Calculated properties

Task: estimate the RPBE//rev-vdW-DF2 result for the reaction cyclo[CH2CHCHCHCHCH]* → C6H6* + H* on Rh(111) precovered with 7.9 CO per nm² (1.01 nm² cell) (remark: not checked against measurements).
Answer: energy change of the surface reaction, each species adsorbed on its own -0.49 eV

Q: What does RPBE//rev-vdW-DF2 give for Ir(CO)2* → Ir(CO)* + CO* on Ir(111) (remark: this method puts whole depositions too far uphill)?
A: The energy change of the surface reaction, each species adsorbed on its own is 0.04 eV.

Q: What does optB88-vdW//rev-vdW-DF2 give for splitting of chemisorbed CH3CH(CH2)CH3 into adsorbed CH3C(CH2)CH3 and a hydrogen adatom on Al-terminated Al3Ta(110) (remark: not checked against measurements)?
A: The energy change of the surface reaction, each species adsorbed on its own is 0.73 eV.

Q: What does ωB97M-V//r²SCAN+rVV10 give for the reaction F* + BuSH → SBu* + HF (BuSH = butanethiol) on amorphous HfO2 with 6.7 × 10¹⁴ F atoms/cm² (slab cell with a surface area of 1.19 nm²) (remark: not checked against measurements; one patch of a glass that a learned potential made; other bonds change too; the slab has a lower form)?
A: The reaction energy to the adsorbed products, relative to the separated reactants is -0.66 eV, the overall reaction energy, separated reactants to separated products is 0.43 eV and the ΔE_des (gaseous product) is 1.09 eV.

Task: estimate the RPBE//rev-vdW-DF2 result for the reaction SiCl* → Cl* + Si* on Ni/Si-terminated NiSi(010) (axes b < a < c) (remark: not checked against measurements).
Answer: energy change of the surface reaction, each species adsorbed on its own 0.17 eV

Q: What does optB88-vdW//rev-vdW-DF2 give for the reaction Cu(CH3CH(CH2)CH3)* + H* → Cu* + CH3CH(CH3)CH3* on Al-terminated θ-CuAl2(001) (remark: this method puts whole depositions too far uphill; the surface itself rearranges)?
A: The energy change of the surface reaction, each species adsorbed on its own is -0.40 eV.

Task: estimate the optB88-vdW//rev-vdW-DF2 result for the reaction Rh(CH2CHCH2)3* → Rh(CH2CHCH2)2(CH2CCH2)* + H* on Si-terminated MnP-type RhSi(011) (axes b < a < c) (remark: this method puts whole depositions too far uphill).
Answer: energy change of the surface reaction, each species adsorbed on its own -1.19 eV

Task: estimate the HSE06-D3(BJ)//r²SCAN+rVV10 result for the reaction N-H* + Hf(MeCp)2Me(OMe) → N-Hf(MeCp)2(OMe)* + CH4 (Hf(MeCp)2Me(OMe) = methoxo(methyl)bis(methylcyclopentadienyl)hafnium) on amorphous Si3N4 with 4.3 NH2 and 4.3 NH per nm² (1.16 nm² cell) (remark: not checked against measurements; its edge-sharing tetrahedra may be unusually reactive; one patch of a glass that a learned potential made; the slab has a lower form).
Answer: reaction energy to the adsorbed products, relative to the separated reactants -2.32 eV, overall reaction energy, separated reactants to separated products -2.14 eV and ΔE_des (gaseous product) 0.18 eV

Q: What does RPBE//rev-vdW-DF2 give for the reaction MoH2(cyclo[CCHCHCHCH])(Cp)* → MoH2(Cp)* + cyclo[CCHCHCHCH]* on Si-terminated Mo3Si(110) (remark: this method puts whole depositions too far uphill)?
A: The energy change of the surface reaction, each species adsorbed on its own is -0.03 eV.

Task: estimate the optB88-vdW//r²SCAN+rVV10 result for the reaction [C4H10O3P]H* + Hf(NMe2)4 → [C4H10O3P]Hf(NMe2)3* + HNMe2 (Hf(NMe2)4 = tetrakis(dimethylamido)hafnium) at a full inhibitor layer of butylphosphonic acid (bound by BuPO3H2 → PC4H10O3* + ½ H2; 5.7 per nm²), less one molecule per cell, on bare Ru(0001) (1.57 nm² cell) (remark: not checked against measurements; a chelated product may be lower; a product has no bond to the surface, and might desorb; the reference layer relaxed to a lower form).
Answer: reaction energy to the adsorbed products, relative to the separated reactants -1.20 eV

Task: estimate the r²SCAN+rVV10 result for the etch step *In + *OH + HF(g) + NH3(g) → *In-F + H2O(g) + NH3(g) (HF turning OH into H2O, with NH3 as the proton's relay, with its F going to In) on OH-terminated a-InGaZnO4, 6.9 OH/nm² (A = 1.16 nm² per surface cell) (remark: not checked against measurements; one patch of a glass that a learned potential made; other bonds change too; the surface is metastable, as it has a lower form).
Answer: overall reaction energy, separated reactants to separated products -0.23 eV

Q: What does r²SCAN+rVV10//rev-vdW-DF2 give for the reaction SiH(CH3)3* → SiH(CH3)2* + CH3* on Mo(110) (remark: not checked against measurements)?
A: The energy change of the surface reaction, each species adsorbed on its own is -1.91 eV.

Task: estimate the rev-vdW-DF2 result for the reaction ring-C6* → chain-C6* on Al/Co-terminated CoAl(110) (chain-C6: a chain of bare carbon atoms, ring-C6: a ring of bare carbon atoms) (remark: not checked against measurements).
Answer: energy change of the surface reaction, each species adsorbed on its own -1.61 eV

Q: What does RPBE//rev-vdW-DF2 give for the reaction Pt(MeCp)(CH2)(CH3)2* → Pt(MeCp)(CH3)2* + CH2* on Si-terminated PtSi(011) (axes b < a < c) (remark: this method puts whole depositions too far uphill)?
A: The energy change of the surface reaction, each species adsorbed on its own is -0.20 eV.

Task: estimate the optB88-vdW//rev-vdW-DF2 result for the reaction AlH2(acac)* → AlH2* + acac* on Al/Ir-terminated IrAl(110) (acac: acetylacetonate) (remark: this method puts whole depositions too far uphill; a bond is so stretched that an adsorbate may be little more than its pieces).
Answer: energy change of the surface reaction, each species adsorbed on its own 1.45 eV

Q: What does ωB97M-V//r²SCAN+rVV10 give for the reaction SiMe3(NMe2) → SiMe3* + NMe2* (SiMe3(NMe2) = (dimethylamino)trimethylsilane) on amorphous Al2O3 with 7.2 × 10¹⁴ F atoms/cm² (slab cell with a surface area of 1.11 nm²) (remark: not checked against measurements; a product has no bond to the surface, and might desorb; one patch of a glass that a learned potential made; the slab has a lower form)?
A: The reaction energy to the adsorbed products, relative to the separated reactants is -0.95 eV.

Task: estimate the rev-vdW-DF2//r²SCAN+rVV10 result for the etch step (*Si)2(*SiCl)Si• + ClF3(g) → (*Si)2(*SiCl)SiF + ClF2(g) (the dangling bond taking F from ClF3) on Si(100)-(2×1):Cl with one Cl per dimer atom (1.18 nm² slab model) (remark: not checked against measurements; other bonds change too).
Answer: ΔE (separated reactants → adsorbed products) -5.69 eV

Q: What does PBE0-D3(BJ) on r²SCAN+rVV10 geometries give for the reaction Si-O + HF → Si-F + H-O of one molecule with one Si-O bond in amorphous SiO2 of ordinary density, built by bond switching (lowest found in a search over such bonds) (remark: the same calculation in r2SCAN+rVV10 missed its lab check on reaction energies; the glass is a bond-switching model)?
A: The ΔE_rxn (vs. free molecule + empty glass, negative = favourable) is -1.15 eV.

Task: estimate the rev-vdW-DF2 result for the dissociation of adsorbed MoO2N into adsorbed MoON and O on Mo/N-terminated β-Mo2N(001) (remark: this method puts whole depositions too far uphill).
Answer: energy change of the surface reaction, each species adsorbed on its own 0.74 eV

Q: What does RPBE//rev-vdW-DF2 give for SiH3CH3* → CH3* + SiH3* on the Si-terminated C49-TiSi2(021) surface (a < c < b) (remark: not checked against measurements)?
A: The energy change of the surface reaction, each species adsorbed on its own is -0.85 eV.

Task: estimate the r²SCAN+rVV10 result for the reaction O-H* + HfCp(OMe)3 → O-Hf(C5H5)(OMe)2* + MeOH (HfCp(OMe)3 = (cyclopentadienyl)trimethoxohafnium) on hydroxylated m-ZrO2(-111) with 4.5 bridging OH/nm² (slab cell with a surface area of 1.33 nm²) (remark: not checked against measurements).
Answer: reaction energy to the adsorbed products, relative to the separated reactants -3.12 eV, overall reaction energy, separated reactants to separated products -2.56 eV and ΔE_des (gaseous product) 0.56 eV

Task: estimate the rev-vdW-DF2 on r²SCAN+rVV10 geometries result for the reaction B-C + H2 → B-H + H-C of one molecule with one B-C bond in amorphous SiBCN (hydrogen content 8 at.%, cell composition Si28B24N54C8H10) (3 typical bonds, averaged) (remark: the same calculation in r2SCAN+rVV10 missed its lab check on reaction energies; the glass is a bond-switching model; this glass's gap and easiest reactions may be those of defects).
Answer: ΔE_rxn (vs. free molecule + empty glass, negative = favourable) 0.55 eV

Q: What does optB88-vdW//rev-vdW-DF2 give for SiF2_ads → SiF_ads + F_ads on silicon-terminated tetragonal MoSi2(112) (remark: not checked against measurements; the surface itself rearranges)?
A: The energy change of the surface reaction, each species adsorbed on its own is -0.02 eV.

Task: estimate the r²SCAN+rVV10//rev-vdW-DF2 result for the reaction Ni(iPr-amd)* → Ni(CH3CH(CH2)NC(CH3)NCH(CH3)CH3)* + H* on Al/Ni-terminated NiAl(110) (iPr-amd: N,N'-diisopropylacetamidinate) (remark: this method puts whole depositions too far uphill).
Answer: energy change of the surface reaction, each species adsorbed on its own 0.25 eV